Calculated properties

## copper containing trace antimony at 300 °C under an applied +1.5 GPa
PBEsol energies in the five-frequency model results
remark: positive pressure is hydrostatic tension
overall activation energy for diffusion of solute atoms: 1.65 eV

## copper containing trace thallium at 230 °C under an applied −1.5 GPa
PBEsol energies in the five-frequency model results
remark: positive pressure is hydrostatic tension
overall activation energy for diffusion of solute atoms: 1.84 eV

## rhodium containing trace silver at 750 °C under an applied −0.5 GPa
PBEsol energies in the five-frequency model results
remark: positive pressure is hydrostatic tension
overall activation energy for diffusion of solute atoms: 3.92 eV